reaction (CH3)2NNH2* → N(CH3)2* + NH2* on Ir(111) precovered with 1.9 (MeCp) per nm², A = 1.61 nm² by RPBE//rev-vdW-DF2 (remark: any barrier to entering the layer is left out) -> TS energy vs. gas-phase reactant 0.62 eV
solid Ga2(C6H15OSi)4H2 (C6H15OSi has SMILES CC(C)(C)[Si](C)(C)[O-]), molecular crystal, space group Pbcn, 4 formula units per primitive cell, hypothetical packing copied from the Al analogue by rev-vdW-DF2 -> mean distance between bonded gallium and oxygen atoms 1.896 Å, shortest C···C contact between neighboring molecules 3.43 Å, smallest intermolecular C–H separation 2.88 Å, shortest H···H contact between neighboring molecules 2.33 Å
bond cleavage in N2H4* to yield NH2NH* and H* on Mo(110) with an acetylacetonate adlayer of 2.3 ligands nm⁻², 1.75 nm² cell, acac: acetylacetonate by optB88-vdW//rev-vdW-DF2 (remark: the same calculation in rev-vdW-DF2 missed its lab check on clean surfaces' barriers; the layer has a lower arrangement that the search missed) -> intrinsic activation energy of the surface step, from the adsorbed reactant 1.02 eV, reverse activation barrier from the separately adsorbed products 1.51 eV
amorphous In-Ga-Zn-O (In:Ga:Zn = 3:2:1), O atom (neighbours Ga at 1.86 Å (which has 4 O), Ga at 1.88 Å (4 O), In at 2.07 Å (5 O)), sample 2, generated by quenching, no defect introduced, smeared by 1 eV, energy axis anchored to the peak position measured for ZnO by r2SCAN with a full core hole (remark: not checked against measurements; a learned potential made the glass) -> O K-edge absorption cross section at the 1st of 3 peaks 1.14 Mb, absolute height of the 2nd of 3 peaks in the oxygen K-edge absorption spectrum 0.88 Mb, O K-edge NEXAFS cross section at the 3rd of 3 maxima 0.86 Mb
the reaction CH3CH(CH3)OH* → CH3CH(CH3)O* + H* on Ru(0001) precovered with 4.9 C2H5 per nm², 1.02 nm² cell by RPBE//rev-vdW-DF2 (remark: the layer has a lower arrangement that the search missed; the search may have missed a lower arrangement of the layer; any barrier to entering the layer is left out) -> TS energy vs. gas-phase reactant 1.52 eV
the aqueous cleavage of the Si-Cl bond of Si(SiH3)3-Cl (a cluster model of silicon after a halogen's etch) by OH⁻, 1 further explicit water, etchant at 1 mol/L, direct path with no adduct by PBE0-D3(BJ)/SMD//B3LYP-D4 (remark: this method missed its lab check; with so few waters the separated reactants lie too high, so the etchant seems too reactive) -> ΔG of the reactant complex vs. separated reactants (25 °C) 32.4 kJ mol⁻¹, G(product complex) − G(separated reactants) at 25 °C -100.0 kJ mol⁻¹
a-Ga2O3, O atom (neighbours Ga at 1.83 Å (which has 4 O), Ga at 1.88 Å (5 O), Ga at 2.03 Å (5 O)), sample 5, generated by quenching, no defect introduced, smeared by 1 eV, energy axis anchored to the peak position measured for ZnO by r2SCAN with half a core hole (remark: not checked against measurements; a learned potential made the glass) -> O K-edge absorption cross section at the 1st of 2 peaks 1.02 Mb, absolute height of the 2nd of 2 peaks in the oxygen K-edge absorption spectrum 1.12 Mb
SiFI2 adsorbed on Ni/Si-terminated NiSi(010) (axes b < a < c) by optB88-vdW//rev-vdW-DF2 (remark: the same calculation in rev-vdW-DF2 missed its lab check) -> formation energy (gas-phase reference states: HF, SiH4, HI, H2) -4.09 eV
HCl* → Cl* + H*, RhAl(110), Al/Rh-terminated, 6.9 Cl·nm⁻² pre-adsorbed, A = 1.01 nm² by rev-vdW-DF2 (remark: this method missed its lab check on clean surfaces' barriers) -> reverse activation barrier from the separately adsorbed products 1.14 eV
polar orthorhombic (Pca2_1) ZrO2, Mg on 3.12% of cation sites, compensating O vacancies on 1.56% of O sites, uncompensated O vacancies on 3.12% of O sites, stress-free, Zr31MgO61 SQS supercell, one configuration by r2SCAN+rVV10 (remark: not checked against measurements) -> mean strain-clamped static permittivity, electronic plus ionic 26.6, mean high-frequency relative permittivity 5.36, low-frequency dielectric constant along [100], the long axis, at constant strain 21.9, b-axis static k value at fixed strain 27.7, static dielectric tensor component ε33 at fixed strain, with 3 along the polar axis c 30.2
corundum (aluminum(III) oxide), Rh interstitial (Rh_{i}), charge +2, spin 1/2, about Ci symmetry, nucleus: Al with 6 O at 1.81 to 2.08 Å, 2.86 Å from the atom with the most spin, mean of 2 alike by HSE06 (remark: the isotropic part lacks core polarization) -> isotropic hyperfine parameter a for ²⁷Al -1.69 MHz, axial part b of the aluminum-27 hyperfine interaction (A∥ = A_iso + 2b) 0.62 MHz
ZnO (P63mc), wurtzite structure, under a constant hydrostatic pressure of 8 GPa, in tension along [0001], other stresses relaxed, stress and strain counted from the hydrostatic state by r2SCAN -> volumetric strain at a tensile strain of 1% 0.2 %, volumetric strain at a tensile strain of 2.5% 0.6 %, volumetric strain at a tensile strain of 5% 1.1 %, volumetric strain at a tensile strain of 7.5% 1.7 %, volumetric strain at a tensile strain of 10% 2.3 %, volumetric strain at a tensile strain of 12.5% 2.9 %
bixbyite diindium trioxide (Ia-3), O self-interstitial paired with a H interstitial (O_{i}–H_{i}), total magnetic moment 1 μB for q = +2 and 0 μB for q = +1, metastable configuration at q = +2 by HSE06 (remark: the pair isn't bound at some charges) -> ΔQ (+2/+1) 3.13 amu^½ Å, largest atomic displacement between the +2 and +1 charge states 0.47 Å
silicon dangling bond back-bonded to three nitrogen atoms near the interface of Si3N4 with the (1-100) surface of GaN, 4.5 Å into the amorphous Si3N4 from interface 1, total charge 0, reaction: Si• + H2 → Si-H + H by r2SCAN+rVV10 (remark: one path at one site in one model; not checked against measurements) -> reaction energy from isolated reactants to isolated products 0.79 eV
amorphous In-Ga-Zn-O (In:Ga:Zn = 1:4:1), O atom (bonded to 1 In, 1 Ga and 1 Zn; 3.29 Å from the defect) at interstitial H (charge -1; as H on metal; nearest metals Zn at 1.7 Å, Zn at 1.7 Å, Ga at 2.6 Å, Ga at 3.1 Å and In at 3.3 Å) by r2SCAN (remark: such values missed their lab check; a learned potential made the glass; usually not the lowest form at this charge) -> nuclear quadrupole coupling constant C_Q of ¹⁷O 3.67 MHz, ηQ 0.48
clean C54-TiSi2(001) slab, surface Ti atom (bonded to 7 Si, and to F of the adsorbate; 0.1 Å above the adsorbate-free surface's top heavy atom) beside reacted SF4 (split into S (on Si and Ti), 3 × F (on Ti) and F (on Si and Ti)), adsorbate coverage of 0.64 per nm² by PBEsol ΔSCF on r2SCAN+rVV10 geometries (remark: its lab check passed, but had no case like this; the thin slab distorts; the surface is metastable, as it has a lower form; its calibration, in a metal, may not carry over; other products may be lower) -> Ti 2p3/2 BE (vs. EF, one-point calibration to experiment) 454.45 eV
GaN(10-10) surface with each top-layer Ga capped by one NH2 and each top-layer N by one H, gain peak (mostly the symmetric C-H stretch of CH3 bonded to Si) in the infrared difference spectrum (after less before, reacting groups only, field normal to the surface, 20 cm-1 line width) of the step N-H* + SiMe3(NMe2) → N-SiMe3* + HNMe2, simulation cell of 1.0 nm² by r2SCAN+rVV10 (remark: not checked against measurements; the product may have lower forms) -> IR intensity gain per cell, expressed as a single line of equal peak height 3.9 km/mol
gaseous La(OEt)3, name: triethoxolanthanum by ωB97X-D3(BJ) -> energy of zero-point vibrations 5.681 eV
Rh(CH3C(O)CHC(CH2)O)(acac) adsorbed on Rh(100), acac: acetylacetonate by rev-vdW-DF2 -> nearest-neighbor distance from adsorbate Rh to surface Rh 2.50 Å, minimum bond length from adsorbed-species carbon to surface rhodium 2.12 Å, minimum bond length from adsorbed-species oxygen to surface rhodium 2.18 Å, longest C-C bond length in the adsorbate 1.51 Å, largest Rh-O bond length inside the adsorbate 2.02 Å, largest C-O bond length inside the adsorbate 1.36 Å
ZrO2 in the monoclinic P21/c phase, Y substituting on 6.25% of cation sites and H on 3.12% of anion sites, stress-free, Zr30Y2O62H2 SQS supercell, one configuration by r2SCAN -> mean strain-clamped static permittivity, electronic plus ionic 19.5, smallest eigenvalue of the static εr tensor at zero strain change 16.3, median principal value of the static relative permittivity tensor, constant strain 20.4, largest principal static εr at constant strain 21.7
SiH3CH3* → SiH2CH3* + H* on the Si-terminated NbSi2(10-12) surface with 7.8 CH3/nm² preadsorbed, A = 1.53 nm² by harmonic transition-state theory on rev-vdW-DF2 (remark: this method missed its lab check on clean surfaces' barriers; the barrier may be far too high, as the path may not begin at the reactant's lowest pose; the surface itself rearranges; the layer rearranges into a higher form than its reference, and a lower one may exist; may include a further rebuilding of the surface; any barrier to entering the layer is left out) -> common logarithm of the reaction probability per surface collision from the gas phase at 300 °C, layer blocking not included -5.1
bare rutile TiO2(110), ordered monolayer of the carboxylic acid C5H10O2 (R-COOH → RCOO* + H*, R = butyl, H* on a surface anion), 3.49 molecules per nm², 2 per cell by rev-vdW-DF2 (remark: this kind of calculation missed its lab check; sensitive to the slab's thickness; such tilts were far too large; protons moved, so the layer isn't quite the equation's product) -> average tail tilt angle from the surface normal 67.5 deg
adsorbed HBr on the Al-terminated ZrAl3(110) slab in the D0₂₃ structure by detailed balance with unit sticking on rev-vdW-DF2 (remark: this method missed its lab check on binding energies) -> common logarithm of the desorption rate coefficient k_des in s⁻¹ at 200 °C 11.3, common logarithm of the desorption rate coefficient k_des in s⁻¹ at 300 °C 11.7, common logarithm of the desorption rate coefficient k_des in s⁻¹ at 400 °C 12.0
gas-phase formation of TaH3F2 and AlH2F from TaH2F3 and AlH3 via ligand exchange by ωB97X-D3(BJ) -> length of the new tantalum–hydrogen bond in the first reaction product 1.73 Å, MBO(Ta–H) for the new bond in the first product 0.96, partial atomic charge (Hirshfeld) on Ta in product 1 0.73 e, newly formed Al–F bond distance in product 2 1.66 Å, Mayer bond order between the newly bonded Al and F atoms in the second product 1.08, Al Hirshfeld charge (product 2) 0.61 e